Computed values

According to LDA, Zn₂SSe in P-4m2 (under biaxial strain of +2% in the (001) plane) has an elastic strain energy of 4.120 meV atom⁻¹ and a half-trace of the in-plane stress tensor (compression negative) of 1.772 GPa.

According to GFN1-xTB (tight binding), ZrTi₃N₄ in R-3m (under biaxial strain of -0.8% in the (0001) plane) has an elastic strain energy of 1.381 meV atom⁻¹ and a half-trace of the in-plane stress tensor (compression negative) of -3.844 GPa.

At the EAM (force field) level, Fe2PtPdNi2 in P2/m (+2.25% shear strain between [001] and [010]) shows an elastic strain energy of 0.833 meV atom⁻¹ and a shearing stress (τ) of 0.961 GPa.

According to PBE+D4, rock-salt CsBr in Fm-3m (-4.5% biaxial strain in the (001) plane, other dimensions held) has an elastic strain energy of 24.31 meV atom⁻¹ and a half-trace of the in-plane stress tensor (compression negative) of -2.026 GPa.

According to revPBE, K₄ZnP₂ in R-3m (under biaxial strain of +1% in the (0001) plane) has an elastic strain energy of 1.069 meV atom⁻¹ and a half-trace of the in-plane stress tensor (compression negative) of 0.458 GPa.

According to PBEsol, GaAlSb₂ in P3m1 (under biaxial strain of -1% in the (11-20) plane) has an elastic strain energy of 2.082 meV atom⁻¹ and a half-trace of the in-plane stress tensor (compression negative) of -1.111 GPa.

According to rigid-ion Morse (force field), SnSiO₄ in Cmmm (under biaxial strain of +1% in the (001) plane) has an elastic strain energy of 2.992 meV atom⁻¹ and a half-trace of the in-plane stress tensor (compression negative) of 4.695 GPa.

At the Tersoff (force field) level, Si3C in P3m1 (+2.4% biaxial strain in the (0001) plane, other dimensions held) shows an elastic strain energy of -79.97 meV atom⁻¹ and a half-trace of the in-plane stress tensor (compression negative) of 6.136 GPa.

At the PBEsol level, In₅AlP₄As₂ in P3m1 (under biaxial strain of -3% in the (0001) plane, other dimensions fixed) shows an elastic strain energy of 24.77 meV atom⁻¹ and a half-trace of the in-plane stress tensor (compression negative) of -5.423 GPa.

According to LDA, CaMgFeH₆ in F-43m (under biaxial strain of -0.75% in the (110) plane) has an elastic strain energy of 0.556 meV atom⁻¹ and a half-trace of the in-plane stress tensor (compression negative) of -1.280 GPa.

At the PBE level, Na₃LiZn₂S₄ in Imm2 (under uniaxial strain of +1.6% in the [100] direction) shows an elastic strain energy of 1.216 meV atom⁻¹ and a σ (uniaxial, tension positive) of 1.134 GPa.

According to PET-OMat-S (machine-learned potential), Ge7Si5 in Cm (-3.6% biaxial strain in the (001) plane) has an elastic strain energy of 27.65 meV atom⁻¹ and a half-trace of the in-plane stress tensor (compression negative) of -5.737 GPa.

At the GFN1-xTB (tight binding) level, spinel CdGa2O4 in Fd-3m (-2% uniaxial strain along [110]) shows an elastic strain energy of 1.236 meV atom⁻¹ and a σ (uniaxial, tension positive) of -1.639 GPa.

At the PBEsol level, Ta2O5 in Pmm2 (+4.5% shear strain between [100] and [001]) shows an elastic strain energy of 5.675 meV atom⁻¹ and a shearing stress (τ) of 3.259 GPa.

According to Tersoff (force field), SiGe in Pmma (under biaxial strain of +2.4% in the (100) plane) has an elastic strain energy of 13.53 meV atom⁻¹ and a half-trace of the in-plane stress tensor (compression negative) of 4.091 GPa.

At the CHGNet 0.3.0+D3(BJ) (machine-learned potential) level, Zn₈S₂Se₃Te₃ in Pm (under biaxial strain of -4.5% in the (001) plane, other dimensions fixed) shows an elastic strain energy of 37.82 meV atom⁻¹ and a half-trace of the in-plane stress tensor (compression negative) of -6.107 GPa.

At the PBE level, rock-salt sodium bromide (+3% strain along the [001] axis, no transverse cell relaxation) shows an elastic strain energy of 1.959 meV atom⁻¹ and a σ (uniaxial, tension positive) of 0.982 GPa.

At the GFN1-xTB (tight binding) level, Co₃Ni₂Si₁₀ in C2/m (under uniaxial strain of +2% in the [001] direction) shows an elastic strain energy of 2.229 meV atom⁻¹ and a σ (uniaxial, tension positive) of 2.360 GPa.

At the GFN1-xTB (tight binding) level, PtNi₃Si₄ in Pm (under biaxial strain of +1.2% in the (010) plane) (remark: doubtful: it relaxed to a cell whose proportions differ from the given one's by over 8%) shows an elastic strain energy of 1.103 meV atom⁻¹ and a half-trace of the in-plane stress tensor (compression negative) of 0.976 GPa.

According to SevenNet-0+D3(BJ) (machine-learned potential), In₂Ga₂PSbAs₂ in C2 (+1.5% strain along the [010] axis, no transverse cell relaxation) has an elastic strain energy of 1.440 meV atom⁻¹ and a σ (uniaxial, tension positive) of 1.170 GPa.

At the PET-OMAD-S (machine-learned potential) level, MnP-type WP in Pnma (+2.25% biaxial strain in the (001) plane) shows an elastic strain energy of 12.09 meV atom⁻¹ and a half-trace of the in-plane stress tensor (compression negative) of 5.634 GPa.

According to PBE, Na₃Cl₂Br in I4/mmm (under biaxial strain of +1% in the (110) plane) has an elastic strain energy of 0.422 meV atom⁻¹ and a half-trace of the in-plane stress tensor (compression negative) of 0.452 GPa.

At the GFN1-xTB (tight binding) level, 4H-silicon carbide in P6₃mc (under uniaxial strain of +2% in the [11-20] direction) shows an elastic strain energy of 4.837 meV atom⁻¹ and a σ (uniaxial, tension positive) of 6.828 GPa.

At the PET-OMat-S (machine-learned potential) level, TaNbRu6 in P4/mmm (+1.5% uniaxial strain along [100]) shows an elastic strain energy of 1.966 meV atom⁻¹ and a σ (uniaxial, tension positive) of 2.873 GPa.